First-principles data

Calculations on SnSSe in No. 156 with DFT (LDA) yield a formation energy of -0.39 eV/atom. Calculations on a 2D slab of romarchite (SnO) (1 monolayer) with optB86b-vdW (remark: doubtful: it includes the strain energy of another functional's geometry) yield a formation energy of -1.36 eV/atom. Calculations on ZrFe<sub>6</sub>SiGe<sub>5</sub> in No. 187 with DFT (LDA) (remark: doubtful: it includes the strain energy of another functional's geometry) yield a formation energy of -0.43 eV/atom. With DFT (LDA), we obtain for stishovite (SiO<sub>2</sub>) a formation energy of -3.12 eV/atom. In the lab, it shows a formation enthalpy of -874.4 kJ/mol (stishovite, 298 K). Calculations on In<sub>2</sub>BP<sub>2</sub>As in No. 119 with DFT (r2SCAN) (remark: doubtful: it includes the strain energy of another functional's geometry) yield a formation energy of -0.01 eV/atom. With WC, we obtain for Mg<sub>2</sub>SeTe in No. 31 (remark: doubtful: it includes the strain energy of another functional's geometry) a formation energy of -1.02 eV/atom. With DFT (LDA), we obtain for HfZrC2 in P4/mmm (remark: doubtful: it includes the strain energy of another functional's geometry) a formation energy of -0.96 eV/atom. Calculations on CrB-type TaB with WC (remark: doubtful: it includes the strain energy of another functional's geometry) yield a formation energy of -0.85 eV/atom.